Simulation summary

antiperovskite La3AlN in Pm-3m by PBEsol => electron-phonon resistivity at 300 K 32.3 micro-ohm cm
CuZn3 in P6_3/mmc by PBEsol => electron-phonon resistivity at 300 K 3.6 micro-ohm cm
Ti2SnC MAX phase in P63/mmc by PBEsol => electron-phonon resistivity at 300 K 13.3 micro-ohm cm
Ni3Sn-type Mg0.75Cd0.25 by r2SCAN => electron-phonon resistivity at 300 K 6.6 micro-ohm cm